DFT results

Calculations on CoRh (P-6m2, #187) with SevenNet-0 (machine-learned potential) yield a B0 of 138 GPa.

With PBEsol, we obtain for Ge6Sn2Se7Te (Pm, #6) a density ρ of 5.958 g/cm3, a ⟨dNN⟩ of 2.701 Å, a unit-cell parameter a of 9.873 Å, a b of 4.022 Å, a c of 10.09 Å and a lattice angle β of the conventional cell of 109.7 °.

Calculations on CuInSSe (Pmm2) with r2SCAN yield a unit-cell parameter a of 4.013 Å, a b of 4.032 Å, a c of 5.645 Å, a density ρ of 5.261 g/cm3 and a ⟨dNN⟩ of 2.389 Å.

Calculations on TiSi3O8 (P3m1) with SevenNet-0 (machine-learned potential) yield a formation energy of -2.9 eV atom⁻¹.

With LDA, we obtain for CdIn2SiO6 (I4/m, #87) an atomic volume of 11 Å³/atom.

Calculations on WSiAs (P4/nmm, #129) with PBE yield a density ρ of 10.12 g/cm3, a ⟨dNN⟩ of 2.579 Å, a unit-cell parameter a of 3.490 Å, a c of 7.724 Å and an average nearest-neighbor distance at the 9-coordinate W site of 2.659 Å.

Calculations on InBSF4 (F-43m, #216) with r2SCAN yield a calculated band gap of 0.0 eV.

With HSE03, we obtain for PbSnHfTiO6 (F-43m) (remark: doubtful: the step to a band edge, which was taken from another method's bands, may not hold here) a calculated band gap of 3.2 eV.

Calculations on a sheet of SnMgO2 (-1% biaxial strain in its plane) with LDA (remark: doubtful: it relaxed to a cell whose proportions differ from the given one's by over 8%) yield an elastic strain energy of 1.430 meV/atom and an avg. in-plane σ2D (tension > 0) of -1.812 N/m.

Calculations on ZrTe2 (P-3m1, #164) with LDA yield an atomic volume of 27 Å³/atom.

With PBE, we obtain for WMoO6 (Cmm2, #35) (under uniaxial strain of +0.5% in the [010] direction) an atomic volume of 14 Å³/atom.

With AM05, we obtain for SnSi2GeO8 (P1) an atomic volume of 16 Å³/atom.